DFT results

Crystal & Space group & System & Functional & Remark & Result \\
\hline
cubic ordered Cd$_{0.75}$Zn$_{0.25}$S & No. 215 & - & DD-r²SCANH with spin-orbit coupling & - & E$_{g}$^dir − E$_{g}$ (DD-r2SCANH) 0.00 eV \\
hexagonal Mg$_{3}$BSb$_{3}$ & No. 176 & - & r²SCAN+rVV10 & - & formation energy from the elements 0.0 eV atom⁻¹ \\
tetragonal BaMgAl & No. 129 & - & r2SCAN meta-GGA & - & incompressibility 26 GPa \\
(012)-oriented orthorhombic ordered Ba$_{0.5}$Ca$_{0.5}$Pd$_{2}$Si$_{2}$ surface & No. 51 & - & r2SCAN meta-GGA & - & E$_{surf}$ 1.0 J/m^2 \\
orthorhombic titanium(IV) oxide (TiO$_{2}$) & No. 59 & - & HSE06 hybrid DFT & - & net spin moment 0.0 μ_B/atom \\
triclinic Cd$_{15}$Be$_{4}$GaS$_{20}$ & No. 1 & - & r²SCANh & - & mean atomic volume 22 Å³/atom \\
SnGe3O6 & R3 & - & r2SCAN meta-GGA & - & mean atomic volume 15 Å³/atom \\
trigonal Ba$_{6}$PbCo$_{2}$W$_{3}$O$_{18}$ & No. 164 & - & r2SCAN meta-GGA & - & overpotential for water oxidation to O₂ 0.83 V; reaction free energy of the OH* → O* step 1.11 eV; OH* binding free energy ΔG_OH 0.08 eV; distance of the descriptor ΔG(*O) − ΔG(*OH) from 1.6 eV 0.49 eV \\
trigonal Ti$_{17}$N$_{18}$ & No. 156 & - & r²SCAN+rVV10 & - & net spin moment 0.0 μ_B/atom \\
rhombohedral CsY$_{3}$S$_{4}$ & No. 166 & - & r²SCAN+rVV10 & - & net spin moment 0.0 μ_B/atom \\
NaGe2 & C2/m & - & r2SCAN meta-GGA & - & formation energy from the elements -0.1 eV atom⁻¹ \\
rhombohedral La$_{6}$GeTe$_{7}$ & No. 146 & - & r²SCAN+rVV10 & - & mean atomic volume 32 Å³/atom \\
Sn7Nb12O44 & P-1 & ion: Cu, by: interstitial, directions: 1 & a learned potential (on structures that it relaxed and DFT didn't) & - & E$_{m}$ (Cu_i, lowest-barrier path, MLIP) 1.96 eV \\
Na3CuCdMo3O12 & Ia-3 & (100) surface & r2SCAN meta-GGA & may be polar & E$_{surf}$ 0.6 J/m^2 \\
(001)-oriented monoclinic GaAl(NH$_{3}$)Se$_{3}$ surface & No. 4 & - & r²SCAN+rVV10 & - & E$_{surf}$ 0.2 J/m^2 \\
Ca3MnN3 & Cmcm & - & r2SCAN meta-GGA & - & rigidity modulus 56 GPa; E 141 GPa \\
Mn2Co2GeSi & P1 & - & r2SCAN meta-GGA & - & net spin moment 1.4 μ_B/atom \\
LaIr4Sn3Sb9 & R3 & - & HSE06 hybrid DFT & - & calculated E$_{g}$^dir 0.79 eV; calculated SOC-corrected band gap 0.49 eV \\
hexagonal VNi$_{2}$Be & No. 194 & - & DFT (PBEsol) & - & rigidity modulus 67 GPa; E 182 GPa \\
cubic ordered In$_{0.875}$Al$_{0.125}$P & No. 216 & - & HSE06 hybrid DFT & - & mean atomic volume 25 Å³/atom \\
cubic Ru$_{4}$GaGe$_{3}$ & No. 229 & - & r2SCAN meta-GGA & - & signed distance to the hull of all other phases (positive above) 20 meV atom⁻¹; DOS at the Fermi level 0.23 per eV per atom \\
orthorhombic Zn$_{3}$SbTe$_{2}$ & No. 36 & - & r²SCAN+rVV10 & - & theoretical density 5.70 g cm⁻³; signed distance to the hull of all other phases (positive above) 93 meV atom⁻¹; crystal binding energy relative to isolated atoms 2.42 eV atom⁻¹; DOS at the Fermi level 0.31 per eV per atom \\
(131)-oriented monoclinic NaY$_{2}$S$_{3}$ surface & No. 12 & - & r2SCAN meta-GGA & - & E$_{surf}$ 0.6 J/m^2 \\
tetragonal K₂CeHgF₈ (001) & P4/n, No. 85 & - & r2SCAN meta-GGA & - & E$_{surf}$ 0.4 J/m^2 \\